DFT results

## ZnSc2PbO6 in P-6m2
SevenNet-l3i5 (machine-learned potential) results
modulus of rigidity (Hill average): 23.38 GPa
Hill Young's modulus E_H: 66.54 GPa
elastic stiffness c11: 177.1 GPa
elastic stiffness c12: 167.1 GPa
elastic stiffness c13: 101.2 GPa
elastic stiffness c33: 205.0 GPa

## ordered Ga0.5Al0.5Sb in P3m1
PBE results
atomic volume: 30 Å3/atom

## O3-type NaCrO2
PBE results
maximum local spin moment: 2.718 Bohr magnetons

## GaS, freestanding sheet
PBE+D3(BJ) results
E_vac − E_CBM: 3.7 eV

## ordered Hf0.5Ti0.5NbSi4 in Cm
PBEsol results
atomic volume: 15 Å3/atom

## ZrO2 in Pca21, under biaxial strain of -1% in the (001) plane
PBEsol results
lowest ω_opt(Γ) (< 0 if imaginary): 125.2 1/cm
one-third of the trace of the high-frequency dielectric tensor: 5.524
mean long-wavelength refractive index: 2.350
measured: unstrained ZrO2 (phase not stated): electronic permittivity 4.8 (refractive index squared), refractive index 2.2 (average index)

## MgZnAsCl, freestanding sheet, biaxial strain ε_∥ = +0.5%
PBE results
remark: doubtful
IP: 4.7 eV

## wurtzite MgO in P63mc, +2% biaxial strain in the (11-20) plane
PBEsol results
electron effective mass m*: 0.33 m0